Simulation summary

## bare Ru(0001) slab, full inhibitor layer of bis(dimethylamino)dimethylsilane (bound by SiMe2(NMe2)2 → SiC6H17N2* + ½ H2), supercell area 1.57 nm², surface density 1.9 molecules per nm²
r²SCAN+rVV10 results
mean length of the C-Ru bonds to the surface: 2.22 Å
mean length of the N-Ru bonds to the surface: 2.29 Å
mean Bader charge of a molecule's largest adsorbed fragment: -0.36 e
change in the cell's dipole moment from the uninhibited surface (positive if its positive end points outward): 1.86 e Å